Simulation summary

With RPBE, we obtain for the AsGeSe(010) surface in P2221, orthorhombic an O adsorption energy (RPBE) of 1.66 eV, a ΔE_CO* (RPBE) of -0.02 eV and a RPBE-calculated ΔE_ads(O) − ΔE_ads(CO) of 1.68 eV.
Calculations on AsTa in I41md, tetragonal (slab: large) with RPBE yield an O adsorption energy (RPBE) of -0.78 eV.
Calculations on the AlCo2Fe2(105) surface in I4/mmm, tetragonal (slab: large) with RPBE yield an O adsorption energy (RPBE) of -0.599 eV.
Calculations on the NiPRh(111) surface in P4/nmm, tetragonal with RPBE yield an O adsorption energy (RPBE) of 0.83 eV, a N adsorption energy (RPBE) of 0.94 eV and a DFT-RPBE ΔΔE_ads(N − O) of 0.119 eV.
With RPBE, we obtain for the Ni5Sc(10-10) surface in P6/mmm, hexagonal an O adsorption energy (RPBE) of -1.754 eV.
With RPBE, we obtain for the Ac5Ir2O12(001) surface in C2/m, monoclinic (slab: large) an O adsorption energy (RPBE) of 1.80 eV.
Calculations on the Al2CoFe4(11-20) surface in R-3m, rhombohedral with RPBE yield an O adsorption energy (RPBE) of -0.78 eV.
With RPBE, we obtain for the D022-Ga3Ti(112) surface in I4/mmm, tetragonal an O adsorption energy (RPBE) of -0.69 eV, a ΔE_CO* (RPBE) of -1.26 eV and a RPBE-calculated ΔE_ads(O) − ΔE_ads(CO) of 0.57 eV.
With RPBE, we obtain for the (10-10) surface of Ta3SiC2 in P63/mmc (slab: large) an O adsorption energy (RPBE) of -1.118 eV.
Calculations on the (001) surface of LaNi3PdGa in P2/m with RPBE yield an O adsorption energy (RPBE) of -1.47 eV, a ΔE_OH* (RPBE) of -1.36 eV and a RPBE-calculated ΔE_ads(O) − ΔE_ads(OH) of -0.11 eV.
With RPBE, we obtain for the Co2Ge(210) surface in Pnma, orthorhombic an O adsorption energy (RPBE) of 0.031 eV.
Calculations on the Fe5Ga3(221) surface in Cmmm, orthorhombic with RPBE yield an O adsorption energy (RPBE) of -0.18 eV, a C adsorption energy (RPBE) of 2.21 eV and a DFT-RPBE ΔΔE_ads(C − O) of 2.395 eV.
Calculations on the Co6Fe(010) surface in C2/m, monoclinic with RPBE yield an O adsorption energy (RPBE) of -0.19 eV, a C adsorption energy (RPBE) of 1.47 eV and a DFT-RPBE ΔΔE_ads(C − O) of 1.654 eV.
Calculations on the L12 Ir3Ta(111) surface with RPBE yield an O adsorption energy (RPBE) of -0.38 eV, a N adsorption energy (RPBE) of -0.46 eV and a DFT-RPBE ΔΔE_ads(N − O) of -0.086 eV.
Calculations on the C3Hf2Mo2(31-1) surface in C2/m, monoclinic with RPBE yield an O adsorption energy (RPBE) of -1.553 eV.
Calculations on the C3Si2Ti5 MAX phase(01-12) surface with RPBE yield an O adsorption energy (RPBE) of -1.52 eV.
Calculations on the (010) surface of CaRuO3 in Pnma with RPBE yield an O adsorption energy (RPBE) of 1.29 eV, a ΔE_CO* (RPBE) of -1.44 eV and a RPBE-calculated ΔE_ads(O) − ΔE_ads(CO) of 2.73 eV.
Calculations on the tau1-Al3Fe3Si2(10-1) surface with RPBE yield an O adsorption energy (RPBE) of -1.43 eV, a N adsorption energy (RPBE) of -0.80 eV and a DFT-RPBE ΔΔE_ads(N − O) of 0.622 eV.
Calculations on the AlB2-type B2Ta(10-11) surface with RPBE yield an O adsorption energy (RPBE) of -1.19 eV.
With RPBE, we obtain for the AlCoFe6(112) surface in P4/mmm, tetragonal (slab: large) an O adsorption energy (RPBE) of -0.78 eV.
Calculations on CuRh2Te4 in Fd-3m with RPBE (remark: +1.76 eV on another face) yield an O adsorption energy (RPBE) of 1.366 eV.
With RPBE, we obtain for the CuPt-ordered AlAs2Ga(11-20) surface an O adsorption energy (RPBE) of 0.27 eV.
With RPBE, we obtain for the ζ-Cu10Sn3(10-10) surface in P63/m, hexagonal an O adsorption energy (RPBE) of 0.831 eV, a ΔE_OOH* (RPBE) of 3.51 eV and a RPBE-calculated ΔE_ads(O) − ΔE_ads(OOH) of -2.68 eV.
With RPBE, we obtain for the Nb3W5(110) surface in Im-3m, cubic an O adsorption energy (RPBE) of -1.90 eV, a N adsorption energy (RPBE) of -1.92 eV and a DFT-RPBE ΔΔE_ads(N − O) of -0.021 eV.